* Ge3Ni2PdTaTi2 (space group Amm2, No. 38), ε_biax = -0.75% in the (001) plane: DFT-PBE (remark: doubtful: the average over energy may be far from the value at the Fermi level itself, and can even change the other way) electronic density of states near the Fermi level (within about 0.2 eV) 0.525 states/eV per atom
* ordered In0.25Sc0.75N (space group C2/m, No. 12): DFT-PBEsol density ρ 5.497 g/cm³, average nearest-neighbor distance 2.221 Å, lattice parameter a 10.56 Å, b 3.206 Å, unit-cell parameter c 5.532 Å, angle between the a and c axes of the conventional cell 99.73 degrees